crystal; symmetry; system; theory; remark; result
Sr2BiAlS5; Cmc21; -; r²SCAN; -; "phonon free energy F_ph(50 K) 34 meV per atom; phonon free energy F_ph(100 K) 30 meV per atom; phonon free energy F_ph(200 K) 11 meV per atom; phonon free energy F_ph(298 K) -18 meV per atom; phonon free energy F_ph(600 K) -150 meV per atom; phonon free energy F_ph(1000 K) -383 meV per atom"
CaSnGeO5; C2/c; -; r²SCAN; has imaginary modes; "lowest phonon frequency ω_min (imaginary shown as negative) -16 1/cm; maximum phonon frequency 851 1/cm"
monoclinic Cs2H6TeO6Cl2; P21/c; free carriers (electrons); r²SCAN + spin-orbit coupling; -; "Seebeck coefficient α for a doping density of 1e+18/cm³ at 900 K -617 μV K⁻¹; Seebeck coefficient α for a doping density of 1e+19/cm³ at 900 K -419 μV K⁻¹; Seebeck coefficient α for a doping density of 1e+20/cm³ at 900 K -226 μV K⁻¹; Seebeck coefficient α for a doping density of 1e+21/cm³ at 900 K -54 μV K⁻¹"
Ca2(SO3)(SO4); P-1; holes; HSE06 + spin-orbit coupling; The holes are so heavy that they may hop rather than move in bands, which the calculation assumes; "Seebeck coefficient α for a doping density of 1e+18/cm³ at 600 K 753 μV K⁻¹; Seebeck coefficient α for a doping density of 1e+19/cm³ at 600 K 554 μV K⁻¹; Seebeck coefficient α for a doping density of 1e+20/cm³ at 600 K 356 μV K⁻¹; Seebeck coefficient α for a doping density of 1e+21/cm³ at 600 K 159 μV K⁻¹"